Calculated properties

| compound | symmetry | theory | average volume per atom [A^3/atom] |
|---|---|---|---|
| BaRuSbO6 | P312 | SevenNet-0 (machine-learned potential) | 16.0 |
| Ti2Mo2C3N | R-3m, No. 166 | DFT-HSE06 | 9.9 |